r2SCAN predicts that the (11-20) surface of CdSiNSb (space group P3m1) (3.9 Å film) has an average nearest-neighbour interatomic distance of 1.984 Å, a geometric slab thickness excluding atomic radii of 3.091 Å and a min. internuclear distance of 1.615 Å.

PBEsol predicts that the (0 1 0) surface plane of C54 Si2Ti (4.1 Å film) has an average nearest-neighbour interatomic distance of 2.459 Å, a geometric slab thickness excluding atomic radii of 3.015 Å and a min. internuclear distance of 2.436 Å.

PBE predicts that the (1 0 0) surface plane of rutile (O2Ti) (11.6 Å film) has an average nearest-neighbour interatomic distance of 1.888 Å, a geometric slab thickness excluding atomic radii of 11.22 Å and a min. internuclear distance of 1.849 Å.

PBEsol gives a (110) thin film of HgS (about 10 Å thick, with Te for the outermost S) an average nearest-neighbour interatomic distance of 2.549 Å, a distance between the outermost atomic planes of 9.461 Å and a first-neighbor distance from a substitutional site to the film's host atoms of 2.737 Å.

PBEsol gives the (1 0 0) surface plane of monoclinic Ga2O3 (17.9 Å film) an average nearest-neighbour interatomic distance of 1.869 Å, a geometric slab thickness excluding atomic radii of 16.08 Å and a min. internuclear distance of 1.831 Å.

r2SCAN gives the (110) surface of SrB6 (space group Pm-3m) (5.9 Å film) an average nearest-neighbour interatomic distance of 1.855 Å, a geometric slab thickness excluding atomic radii of 4.629 Å and a min. internuclear distance of 1.625 Å.

LDA gives the (11-20) surface plane of CuPt-ordered GaInSb2 (6.6 Å film) an average nearest-neighbour interatomic distance of 2.663 Å, a geometric slab thickness excluding atomic radii of 5.105 Å and a min. internuclear distance of 2.606 Å.

PBE gives a (001) thin film of In (about 7 Å thick, with Ni for the outermost In) an average nearest-neighbour interatomic distance of 2.440 Å, a distance between the outermost atomic planes of 2.333 Å and a first-neighbor distance from a substitutional site to the film's host atoms of 2.654 Å.

PBEsol predicts that the (010) surface of Co2AsSb (space group Cm) (16.4 Å film) has an average nearest-neighbour interatomic distance of 2.333 Å, a geometric slab thickness excluding atomic radii of 14.97 Å and a min. internuclear distance of 2.192 Å.

PBEsol gives the (0001) surface plane of Fe3Mo (space group P63/mmc, No. 194) (4.0 Å film) an average nearest-neighbour interatomic distance of 2.357 Å, a geometric slab thickness excluding atomic radii of 1.894 Å and a min. internuclear distance of 2.350 Å.

PBEsol gives the (100) surface of Co2ZrSi2 (space group I4/mmm) (3.7 Å film) an average nearest-neighbour interatomic distance of 2.302 Å, a geometric slab thickness excluding atomic radii of 2.441 Å and a min. internuclear distance of 2.205 Å.

r2SCAN predicts that the (0001) surface plane of rhombohedral Bi (space group R-3m, No. 166) (3.9 Å film) has an average nearest-neighbour interatomic distance of 3.084 Å, a geometric slab thickness excluding atomic radii of 1.629 Å and a min. internuclear distance of 3.084 Å.

PBEsol predicts that the (10-11) surface plane of Mo2Nb2W (space group R-3m, No. 166) (11.3 Å film) has an average nearest-neighbour interatomic distance of 2.674 Å, a geometric slab thickness excluding atomic radii of 10.27 Å and a min. internuclear distance of 2.635 Å.

r2SCAN gives the (1 0 0) surface plane of Ge2MoSi4W2 (space group Fmm2, No. 42) (9.2 Å film) an average nearest-neighbour interatomic distance of 2.531 Å, a geometric slab thickness excluding atomic radii of 7.293 Å and a min. internuclear distance of 2.478 Å.

PBE predicts that the (0001) surface plane of Co9NbTa2 (space group P-3m1, No. 164) (6.3 Å film) has an average nearest-neighbour interatomic distance of 2.521 Å, a geometric slab thickness excluding atomic radii of 4.103 Å and a min. internuclear distance of 2.519 Å.

rev-vdW-DF2 predicts that an ultrathin sheet of CuO2Sn (space group P4mm, No. 99) (1 layer) has an average nearest-neighbour interatomic distance of 2.019 Å, a distance between the outermost atomic planes of 1.572 Å and a unit-cell parameter a of 3.810 Å.

PBEsol predicts that the (1 0 0) surface plane of GeHfNiSi (space group Pmn21, No. 31) (5.8 Å film) has an average nearest-neighbour interatomic distance of 2.456 Å, a geometric slab thickness excluding atomic radii of 4.391 Å and a min. internuclear distance of 2.290 Å.

PBEsol predicts that the (1 0 0) surface plane of Bi2CaMn (space group P4/nmm, No. 129) (6.8 Å film) (remark: not the ground state) has an average nearest-neighbour interatomic distance of 2.910 Å, a geometric slab thickness excluding atomic radii of 4.747 Å and a min. internuclear distance of 2.556 Å.

PBE predicts that the (100) surface of epsilon-Ti2N (space group P42/mnm) (5.0 Å film) has an average nearest-neighbour interatomic distance of 2.020 Å, a geometric slab thickness excluding atomic radii of 3.743 Å and a min. internuclear distance of 1.977 Å.

r2SCAN gives the (0 0 1) surface plane of CoPW (space group Pnma, No. 62) (10.0 Å film) an average nearest-neighbour interatomic distance of 2.241 Å, a geometric slab thickness excluding atomic radii of 8.791 Å and a min. internuclear distance of 2.148 Å.

PBEsol gives the (0001) surface plane of Pt2Sn3 (space group P63/mmc, No. 194) (13.0 Å film) an average nearest-neighbour interatomic distance of 2.719 Å, a geometric slab thickness excluding atomic radii of 11.08 Å and a min. internuclear distance of 2.678 Å.

PBE gives the (100) surface of FeNiSi2 (space group P21) (8.9 Å film) (remark: doubtful) an average nearest-neighbour interatomic distance of 2.324 Å, a geometric slab thickness excluding atomic radii of 7.301 Å and a min. internuclear distance of 2.288 Å.

PBE gives the (11-20) surface plane of AsO6PbSb (space group P312, No. 149) (10.4 Å film) an average nearest-neighbour interatomic distance of 1.928 Å, a geometric slab thickness excluding atomic radii of 10.19 Å and a min. internuclear distance of 1.709 Å.

PBE gives Cu3Au-type Ag3Au (remark: doubtful) an average nearest-neighbour interatomic distance of 2.933 Å.